Crystal	Case	Method	Remark	Initial-state Ga 1s binding-energy shift (relative to its element's mean in the defect-free film) [eV]	Initial-state Ga 1s binding-energy shift (relative to the same atom without the defect) [eV]
amorphous In-Ga oxide (In:Ga = 1:5)	Ga atom (bonded to 5 O; 3.63 Å from the defect) at interstitial H (charge +1; as a hydroxyl; nearest metals Ga at 2.4 Å, Ga at 2.6 Å, Ga at 2.7 Å, In at 2.8 Å and In at 2.9 Å)	r²SCAN	not checked against measurements; a learned potential made the glass; without the cell's charged background, about 0.2 eV higher per unit of positive charge; with the core hole its sign may differ	0.11	0.00
Ga$_{2}$O$_{3}$ in the amorphous phase	Ga atom (bonded to 5 O; 3.27 Å from the defect) at an O vacancy holding two H (charge 0; as two H on metals; the missing O was bonded to 3 Ga; nearest metals Ga at 1.9 Å, Ga at 2.2 Å, Ga at 2.6 Å, Ga at 2.7 Å and Ga at 2.9 Å)	r²SCAN	not checked against measurements; a learned potential made the glass; with the core hole its sign may differ	-0.02	0.02
amorphous Ga-Zn oxide (Ga:Zn = 5:1)	Ga atom (bonded to 4 O; 3.92 Å from the defect) at interstitial H (charge -1; as a hydroxyl; nearest metals Ga at 2.2 Å, Zn at 2.5 Å, Ga at 2.5 Å, Ga at 2.7 Å and Ga at 3.1 Å)	r²SCAN	not checked against measurements; a learned potential made the glass; metals trap two of the electrons; includes a lasting rearrangement of the glass; without the cell's charged background, about 0.2 eV higher per unit of positive charge; with the core hole its sign may differ	-0.18	-0.21
amorphous indium gallium zinc oxide with an atomic ratio of In:Ga:Zn = 1:2:1	Ga atom (bonded to 4 O; 3.38 Å from the defect) at an O vacancy holding one H (charge -1; as H on metal; the missing O was bonded to 1 In, 1 Ga and 1 Zn; nearest metals Zn at 1.7 Å, Ga at 1.9 Å, In at 2.6 Å, Ga at 3.0 Å and Ga at 3.4 Å)	r²SCAN	not checked against measurements; a learned potential made the glass; it may ionize in a larger cell; metals trap two of the electrons, and in HSE06 such forms are almost never as stable as charge +1; without the cell's charged background, about 0.2 eV higher per unit of positive charge; with the core hole its sign may differ	0.00	-0.36